Calculated properties

1. Zn3STe2 (I-4m2): DFT (PBEsol) theoretical energy gap 1.02 eV
2. antifluorite dilithium oxide: HSE06@PBE theoretical energy gap 6.66 eV; vs observed: band gap 8.0 eV (single crystal)